r2SCAN molecular dynamics run on fluorinated monoclinic HfO2(-111), with 18.3 F per nm², one impact of a neutral 75 eV Ar atom, incident along the normal, on a line that passes 1.14 Å from F 1.0 Å above the top and 1.30 Å from Hf 0.5 Å below the top, slab at 0 K, depths below the host's highest atom, negative above it (remark: one trajectory, not a mean) finished: ΔPE at 22.3 fs = 25.40 eV, ΔPE at 23.3 fs = 27.45 eV, ΔPE at 102.3 fs = 47.43 eV, ΔPE at 356.9 fs = 27.68 eV, ΔPE at 578.7 fs = 20.07 eV, ΔPE at 806.3 fs = 12.80 eV